CuMn<sub>3</sub>O<sub>8</sub> [R-3m, #166] by r2SCAN+U+rVV10 → spontaneous magnetization 0.75 T, spin polarization at the Fermi level -67 %
Sc<sub>2</sub>Ni<sub>2</sub>Rh<sub>4</sub>C [I4/mmm, #139] by r2SCAN → spontaneous magnetization 0.13 T, spin polarization at the Fermi level -57 %
ZnMn<sub>11</sub>O<sub>16</sub> [C222, #21] by r2SCAN+U → spontaneous magnetization 0.19 T
Mn<sub>2</sub>Fe<sub>5</sub> [P-1, #2] by r2SCAN → spontaneous magnetization 1.73 T, spin polarization at the Fermi level -28 %
KEuSiS<sub>4</sub> [P2<sub>1</sub>/m, #11] by r2SCAN → spontaneous magnetization 0.40 T, spin polarization at the Fermi level 89 %
CsRb<sub>2</sub>CrO<sub>4</sub> [I-42m, #121] by r2SCAN+U → spontaneous magnetization 0.068 T
Na<sub>3</sub>Ba(O<sub>2</sub>)<sub>4</sub> [I4/mmm, #139] by r2SCAN → spontaneous magnetization 0.21 T, spin polarization at the Fermi level -100 %
CoAuSb<sub>2</sub> [P-3m1, #164] by r2SCAN → spontaneous magnetization 0.089 T, spin polarization at the Fermi level -12 %
GdY<sub>7</sub>O<sub>12</sub> [I2<sub>1</sub>2<sub>1</sub>2<sub>1</sub>, #24] by r2SCAN → spontaneous magnetization 0.27 T
Cr2MnGeN [I4/mcm] by r2SCAN → spontaneous magnetization 0.19 T, spin polarization at the Fermi level 9 %
Sr<sub>8</sub>NiMn<sub>2</sub>N<sub>8</sub> [C2/m, #12] by r2SCAN → spontaneous magnetization 0.065 T, spin polarization at the Fermi level 100 %
K3Ce3HgSe8 [C2/m] by r2SCAN+rVV10 → spontaneous magnetization 0.025 T, spin polarization at the Fermi level 100 %
CuPd<sub>2</sub>PtO<sub>6</sub> [Cmmm, #65] by r2SCAN+U → spontaneous magnetization 0.093 T, spin polarization at the Fermi level -39 %
La<sub>2</sub>Cu [I4/mmm, #139] by r2SCAN → spontaneous magnetization 0.16 T, spin polarization at the Fermi level -8 %
PbFeCr<sub>2</sub>F<sub>8</sub> [P-1, #2] by r2SCAN+U → spontaneous magnetization 0.28 T
BaSrCa<sub>2</sub>Rh [P4/mmm, #123] by r2SCAN → spontaneous magnetization 0.062 T, spin polarization at the Fermi level -16 %
Hf<sub>4</sub>Ru<sub>3</sub>Ir [I4/mmm, #139] by r2SCAN → spontaneous magnetization 0.029 T, spin polarization at the Fermi level 15 %
CrFeGe [P-3m1, #164] by r2SCAN → spontaneous magnetization 0.31 T, spin polarization at the Fermi level -6 %
MnFe<sub>3</sub>Al<sub>4</sub> [P4/mmm, #123] by r2SCAN → spontaneous magnetization 0.058 T, spin polarization at the Fermi level -14 %
CsNpO<sub>2</sub>(CO<sub>3</sub>) [P6<sub>3</sub>/mmc, #194] by r2SCAN+U → spontaneous magnetization 0.17 T
FeNiIr<sub>2</sub> [I-4m2, #119] by r2SCAN → spontaneous magnetization 0.90 T, spin polarization at the Fermi level 5 %
KAg<sub>2</sub>MnCl<sub>6</sub> [P1, #1] by r2SCAN+U+rVV10 → spontaneous magnetization 0.19 T, spin polarization at the Fermi level 65 %
Mn5Rh3 [Cmmm] by r2SCAN → spontaneous magnetization 0.48 T, spin polarization at the Fermi level 28 %
Y2Sc2Ge2O [I4/mmm] by r2SCAN → spontaneous magnetization 0.14 T, spin polarization at the Fermi level 36 %